Simulation summary

orthorhombic Sc₃Mg₂Hf₂ [Cmmm, #65] by DFT (r2SCAN) → first-neighbor distance r(Hf–Hf) 2.77 Å, first-neighbor distance r(Mg–Mg) 3.10 Å, minimum scandium–hafnium bond distance d_min 3.12 Å, first-neighbor distance r(Sc–Sc) 3.13 Å
Nb3W4Mo4 [C2/m] by DFT (r2SCAN) → minimum tungsten–molybdenum bond distance d_min 2.72 Å, minimum niobium–molybdenum bond distance d_min 2.76 Å, first-neighbor distance r(Nb–Nb) 2.77 Å
SrV(PO4)2 [P-1] by r2SCAN+U → minimum phosphorus–oxygen bond distance d_min 1.49 Å, minimum vanadium–oxygen bond distance d_min 1.82 Å, minimum strontium–oxygen bond distance d_min 2.41 Å
rhombohedral Na₄AgAt₅ [R3̄m, #166] by r2SCAN+rVV10 → minimum silver–astatine bond distance d_min 3.15 Å, minimum sodium–astatine bond distance d_min 3.27 Å
tetragonal TaAuZn₂ [P4mm, #99] by DFT (r2SCAN) → first-neighbor distance r(Zn–Zn) 2.63 Å, minimum gold–zinc bond distance d_min 2.74 Å, minimum tantalum–zinc bond distance d_min 2.77 Å
orthorhombic CsPd₂Bi [Pmmn, #59] by r2SCAN+rVV10 → minimum palladium–bismuth bond distance d_min 2.73 Å, minimum cesium–palladium bond distance d_min 3.50 Å
tetragonal Sc₄Mg₃Ni [P4/mmm, #123] by DFT (r2SCAN) → minimum scandium–nickel bond distance d_min 2.73 Å, minimum scandium–magnesium bond distance d_min 3.18 Å
orthorhombic RbYMnTe₃ [Cmcm, #63] by r2SCAN+rVV10 → minimum manganese–tellurium bond distance d_min 2.69 Å, minimum yttrium–tellurium bond distance d_min 3.09 Å, minimum rubidium–tellurium bond distance d_min 3.65 Å
hexagonal ordered W₀.₅Mo₀.₅Ru₃ [P6̄m2, #187] by DFT (r2SCAN) → minimum molybdenum–ruthenium bond distance d_min 2.68 Å, first-neighbor distance r(Ru–Ru) 2.68 Å, minimum tungsten–ruthenium bond distance d_min 2.68 Å
orthorhombic La₅PtAu₂ [Pbam, #55] by DFT (r2SCAN) → minimum lanthanum–platinum bond distance d_min 2.83 Å, minimum lanthanum–gold bond distance d_min 3.15 Å
hexagonal Ta₃Te₂Se₄ [P6̄m2, #187] by r2SCAN+rVV10 → minimum tantalum–selenium bond distance d_min 2.61 Å, minimum tantalum–tellurium bond distance d_min 2.77 Å
cubic AgCu₃Ni₄O₁₂ [Im3̄, #204] by r2SCAN+U → minimum copper–oxygen bond distance d_min 1.84 Å, minimum nickel–oxygen bond distance d_min 1.93 Å, minimum silver–oxygen bond distance d_min 2.58 Å
MnIr6Ga5 [Immm] by DFT (r2SCAN) → minimum iridium–gallium bond distance d_min 2.59 Å, minimum manganese–iridium bond distance d_min 2.65 Å
tetragonal Ca₂RhN₂ [I4/mmm, #139] by DFT (r2SCAN) → minimum rhodium–nitrogen bond distance d_min 1.86 Å, minimum calcium–nitrogen bond distance d_min 2.45 Å
tetragonal CoIr₂ [I4/mmm, #139] by DFT (r2SCAN) → minimum cobalt–iridium bond distance d_min 2.60 Å
monoclinic K₃UPu₂S₆ [C2/m, #12] by r2SCAN+rVV10 → minimum uranium–sulfur bond distance d_min 2.80 Å, minimum plutonium–sulfur bond distance d_min 2.82 Å, minimum potassium–sulfur bond distance d_min 3.18 Å
orthorhombic Sr₂Al₃Ge [Pmm2, #25] by DFT (r2SCAN) → minimum aluminum–germanium bond distance d_min 2.51 Å, first-neighbor distance r(Al–Al) 2.54 Å, minimum strontium–aluminum bond distance d_min 3.48 Å, minimum strontium–germanium bond distance d_min 3.49 Å
hexagonal Ni₃GeTe₂ [P6₃/mmc, #194] by r2SCAN+rVV10 → minimum nickel–germanium bond distance d_min 2.25 Å, minimum nickel–tellurium bond distance d_min 2.57 Å
triclinic ordered Ba₀.₅Ca₁.₅Si₅O₃N₆ [P1, #1] by DFT (r2SCAN) → minimum silicon–oxygen bond distance d_min 1.61 Å, minimum silicon–nitrogen bond distance d_min 1.65 Å, minimum calcium–oxygen bond distance d_min 2.20 Å, minimum barium–nitrogen bond distance d_min 2.75 Å
C14H20CuN4O12Zn [P-1] by r2SCAN+rVV10 → minimum hydrogen–oxygen bond distance d_min 0.98 Å, minimum nitrogen–hydrogen bond distance d_min 1.02 Å, minimum hydrogen–carbon bond distance d_min 1.09 Å, minimum carbon–oxygen bond distance d_min 1.24 Å, minimum nitrogen–copper bond distance d_min 2.01 Å, minimum zinc–oxygen bond distance d_min 2.05 Å
Mg2Pd3Ag3 [Pmmm] by DFT (r2SCAN) → minimum magnesium–palladium bond distance d_min 2.72 Å, minimum palladium–silver bond distance d_min 2.77 Å, first-neighbor distance r(Ag–Ag) 2.80 Å
orthorhombic BaIn₂Te₂Se₂ [Cccm, #66] by r2SCAN+rVV10 → minimum indium–selenium bond distance d_min 2.59 Å, minimum indium–tellurium bond distance d_min 2.80 Å, minimum barium–selenium bond distance d_min 3.46 Å
Ba2Pd3In [R-3m] by DFT (r2SCAN) → minimum palladium–indium bond distance d_min 2.83 Å, minimum barium–palladium bond distance d_min 3.25 Å
rhombohedral ZrH₂Po [R3m, #160] by DFT (r2SCAN) → minimum zirconium–hydrogen bond distance d_min 2.12 Å, first-neighbor distance r(H–H) 2.16 Å, minimum hydrogen–polonium bond distance d_min 2.79 Å
rhombohedral La₅S₄Br [R3̄m, #166] by r2SCAN+rVV10 → minimum lanthanum–sulfur bond distance d_min 2.87 Å, minimum lanthanum–bromine bond distance d_min 3.13 Å
rhombohedral Rb₈OBr₃Cl₃ [R3̄m, #166] by r2SCAN+rVV10 → minimum rubidium–oxygen bond distance d_min 2.75 Å, minimum rubidium–chlorine bond distance d_min 3.26 Å, minimum rubidium–bromine bond distance d_min 3.38 Å
tetragonal FeCo₂Zn [P4/mmm, #123] by DFT (r2SCAN) → minimum iron–cobalt bond distance d_min 2.43 Å, minimum cobalt–zinc bond distance d_min 2.50 Å
orthorhombic CsRbSe [Pnma, #62] by r2SCAN+rVV10 → minimum rubidium–selenium bond distance d_min 3.37 Å, minimum cesium–selenium bond distance d_min 3.62 Å
monoclinic Y₃Ag₄Ga₂ [C2/m, #12] by DFT (r2SCAN) → minimum silver–gallium bond distance d_min 2.60 Å, minimum yttrium–silver bond distance d_min 3.11 Å
tetragonal UOTe [P4/nmm, #129] by DFT (r2SCAN) → minimum uranium–oxygen bond distance d_min 2.37 Å, minimum uranium–tellurium bond distance d_min 3.23 Å
monoclinic Li₂Ca₃MgSi₂N₆ [C2/m, #12] by DFT (r2SCAN) → minimum silicon–nitrogen bond distance d_min 1.71 Å, minimum lithium–nitrogen bond distance d_min 2.08 Å, minimum magnesium–nitrogen bond distance d_min 2.16 Å, minimum calcium–nitrogen bond distance d_min 2.30 Å
Ca3La2YTe6 [C2/m] by r2SCAN+rVV10 → minimum calcium–tellurium bond distance d_min 3.09 Å, minimum yttrium–tellurium bond distance d_min 3.12 Å, minimum lanthanum–tellurium bond distance d_min 3.22 Å